First-principles data

Formula; Symmetry; Functional; Formation energy from the elements [eV/atom]
Ca5Si2Sb; I4/mcm; PBEsol; -0.72
Ta₂BaKO₆; Fm3̄m, no. 225; r2SCAN; -3.07